1. (010)-oriented Sr2SnO2S2 surface (space group C2/m), film 9.5 angstroms in thickness: PBEsol+D3(BJ) (remark: doubtful: it includes the strain energy of another functional's geometry) surface energy γ 1.12 J/m2
2. (100)-oriented Mg5S4Se surface (space group I4/mmm), film 3.7 angstroms in thickness: PET-OMat-S (machine-learned potential) surface energy γ 0.57 J/m2
3. (001)-oriented Hf2Pt3 surface (space group I4/mmm), film 7.3 angstroms in thickness: DFT-r2SCAN surface energy γ 2.13 J/m2
4. (11-20)-oriented Co4Pd surface (space group R-3m), film 5.1 angstroms in thickness: DFT-r2SCAN surface energy γ 2.11 J/m2
5. (100)-oriented MgIn2Ga2 surface (space group P4/mbm), film 7.2 angstroms in thickness: DFT-PBEsol surface energy γ 0.67 J/m2
6. (11-20)-oriented SrMgZn surface (space group P-6m2), film 4.8 angstroms in thickness: r2SCAN-L (remark: doubtful: it includes the strain energy of another functional's geometry) surface energy γ 0.59 J/m2
7. (001)-oriented LaNi4In6 surface (space group I-42m), film 9.5 angstroms in thickness: DFT-PBEsol surface energy γ 1.38 J/m2
8. (10-10)-oriented Ca2Cu3Zn surface (space group P63/mmc), film 9.2 angstroms in thickness: MACE-MPA-0 (machine-learned potential) surface energy γ 0.60 J/m2
9. Ca4YIn5 (space group P4/mmm), (110) surface, 8.0 Å film: DFT-HSE06 (remark: doubtful: it includes the strain energy of another functional's geometry) surface energy γ 0.75 J/m2
10. (101)-oriented Ca4La2As3O2 surface (space group I4/mmm), film 8.9 angstroms in thickness: DFT-HSE06 (remark: doubtful: it includes the strain energy of another functional's geometry) surface energy γ 0.79 J/m2
11. (110)-oriented Ti3Ir surface (space group Fm-3m), film 8.8 angstroms in thickness: DFT-HSE06 (remark: doubtful: it includes the strain energy of another functional's geometry) surface energy γ 2.09 J/m2
12. (100)-oriented Si2C surface (space group I-4m2), film 8.1 angstroms in thickness: Tersoff (force field) surface energy γ 1.64 J/m2
13. (11-20)-oriented Co2AgAl surface (space group P3m1), film 4.0 angstroms in thickness: DFT-r2SCAN surface energy γ 1.60 J/m2
14. RhSb (space group Pnma), (001) surface, 6.3 Å film: PET-OMAD-S (machine-learned potential) surface energy γ 1.00 J/m2
15. (110)-oriented RuCoGaGe surface (space group F-43m), film 4.2 angstroms in thickness: DFT-PBEsol surface energy γ 1.61 J/m2
16. (10-10)-oriented MnCu4In surface (space group P63mc), film 12.7 angstroms in thickness: optPBE-vdW (remark: doubtful: it includes the strain energy of another functional's geometry) surface energy γ 1.23 J/m2
17. (11-20)-oriented Ta3Ru4Al surface (space group R-3m), film 10.9 angstroms in thickness: DFT-HSE06 (remark: doubtful: it includes the strain energy of another functional's geometry) surface energy γ 2.31 J/m2
18. (11-20)-oriented SrPt2Ge surface (space group P63/mmc), film 10.8 angstroms in thickness: r2SCAN+D3(BJ)-ATM surface energy γ 1.15 J/m2
19. (101)-oriented HfTiSi surface (space group P4/nmm), film 9.9 angstroms in thickness: PET-OMat-S (machine-learned potential) surface energy γ 2.27 J/m2
20. (001)-oriented AmI2 surface (space group P21/c), film 7.6 angstroms in thickness: PBEsol+U (remark: doubtful: it includes the strain energy of another functional's geometry) surface energy γ 0.29 J/m2
21. (001)-oriented MgZrSn surface (space group P4/nmm), film 7.8 angstroms in thickness: r2SCAN+rVV10 surface energy γ 1.44 J/m2
22. α-V2O5 (space group Pmmn), (100) surface, 5.3 Å film: DFT-PBEsol surface energy γ 0.32 J/m2
23. (100)-oriented YZrGe surface (space group P4/nmm), film 16.5 angstroms in thickness: DFT-r2SCAN surface energy γ 1.59 J/m2
24. (11-20)-oriented NaYTl2Cl6 surface (space group R-3), film 3.8 angstroms in thickness: DFT-PBEsol surface energy γ 0.31 J/m2
25. (010)-oriented IrB surface (space group Pnma), film 7.7 angstroms in thickness: PET-MAD-S 1.6 (machine-learned potential) surface energy γ 2.47 J/m2
26. (001)-oriented K2NbCl2Br4 surface (space group C2/m), film 17.7 angstroms in thickness: DFT (LDA) (remark: doubtful: it includes the strain energy of another functional's geometry) surface energy γ 0.12 J/m2
27. (11-20)-oriented MgSc4C2S surface (space group P-6m2), film 8.4 angstroms in thickness: SCAN+rVV10 (remark: doubtful: it includes the strain energy of another functional's geometry) surface energy γ 1.69 J/m2
28. (11-20)-oriented Ga5N2As2Sb surface (space group R3m), film 3.7 angstroms in thickness: DFT-HSE06 (remark: doubtful: it includes the strain energy of another functional's geometry) surface energy γ -0.01 J/m2
29. Hf3NbCN2 (space group Imm2), (010) surface, 6.8 Å film: DFT-PBEsol surface energy γ 1.69 J/m2
30. (10-10)-oriented GaAl5 surface (space group P-3m1), film 4.9 angstroms in thickness: DFT-r2SCAN surface energy γ 0.94 J/m2
31. TiTa5W6 (space group Immm), (001) surface, 13.6 Å film: DFT-PBEsol surface energy γ 3.07 J/m2
32. (100)-oriented HfMoO4 surface (space group Cmmm), film 6.7 angstroms in thickness: PBEsol+SOC (remark: doubtful: it includes the strain energy of another functional's geometry) surface energy γ 1.04 J/m2